| crystal | symmetry | theory | G-modulus [GPa] | elastic modulus [GPa] | measured |
|---|---|---|---|---|---|
| Co5Ga8 | Pm-3m | DFT (r2SCAN) | 61 | 158 | - |
| CsRbTe | P-62m | DFT (PBEsol) | 7 | 18 | - |
| Sb2B3N3TeBr | P321 | r2SCAN+rVV10 | 30 | 75 | - |
| beta-Cu3V2O8 | - | r2SCAN+U | 46 | 117 | - |
| GeS2 | P6222 | r2SCAN+rVV10 | 6 | 16 | GeS2 (amorphous): shear modulus = 6.06 GPa (glass, listed for glass transition range), Young's modulus = 20 GPa |
| SrV4O9 | P4/n | r2SCAN+U | 40 | 96 | - |
| Mn2Pd6B | P4/mmm | DFT (r2SCAN) | 57 | 153 | - |
| rhombohedral FeF3 | - | r2SCAN+U | 37 | 73 | - |
| Mg13Cd3Zn2Ni3O21 | Cm | r2SCAN+U | 103 | 257 | - |
| LiCrTe2 | Fd-3m | r2SCAN+rVV10 | 29 | 71 | - |
| LiBiO3 | Pccn | r2SCAN+rVV10 | 58 | 147 | - |
| Co2Fe4O9 | P-3c1 | DFT (r2SCAN) | 97 | 254 | - |
| ScVN2 | Fd-3m | DFT (PBEsol) | 183 | 445 | - |
| calcium ferrite-type NaV2O4 | - | r2SCAN+U | 79 | 203 | - |
| CrTiSe2 | P-3m1 | DFT (r2SCAN) | 38 | 97 | - |
| Mg2Os2O7 | I4122 | DFT (r2SCAN) | 89 | 226 | - |